{"compound": "ZnSnAsP", "space_group": "I212121", "system": "+1.2% uniaxial strain along [100]", "method": "DFT-PBEsol", "E_strain [meV per atom]": 0.635, "stress along the uniaxial loading direction (positive for tension) [GPa]": 0.776}
{"compound": "CsK5P2", "space_group": "P3m1", "method": "DFT-r2SCAN", "remark": "without LO-TO splitting", "maximum zone-center phonon frequency (no LO-TO splitting) [1/cm]": 170}
{"compound": "Hf2Pd3Au4", "space_group": "C2/m", "method": "r²SCAN+D3(BJ)-ATM", "theoretical band gap [eV]": 0.00}
{"compound": "Ta4Co7Ag", "space_group": "R-3m", "system": "-1% [1-100] uniaxial strain", "method": "HSEsol", "mean density of states in a window of roughly ±0.4 eV centred on EF [states/eV per atom]": 0.549, "spin polarization around the Fermi energy [%]": 12.81, "largest local spin magnetic moment μ_spin [Bohr magnetons]": 2.098}
{"compound": "CrNi2Al3", "space_group": "P4/mmm", "system": "+2% equibiaxial strain in (001)", "method": "MACE-MPA-0 (machine-learned potential)", "remark": "not the ground state", "volume [Å3/atom]": 12.7}
{"compound": "AlAsSiS", "space_group": "P3m1", "system": "+1% biaxial strain parallel to (0001), zero out-of-plane strain", "method": "optB88-vdW", "directional harmonic mean hole mass ⟨1/mh*⟩⁻¹ [m_0]": 0.538}
{"compound": "Mg2RuH6", "space_group": "Fm-3m", "system": "+1% [111] uniaxial strain", "method": "PBEsol+DMFT", "largest long-lived d-shell local moment in the paramagnetic state [Bohr magnetons]": 0.030, "largest unscreened (instantaneous) d-shell local moment [Bohr magnetons]": 1.200}
{"compound": "Cu3AuS2", "space_group": "R32", "system": "+4.5% [0001] uniaxial strain", "method": "DFT-PBEsol", "volume [Å3/atom]": 18.7}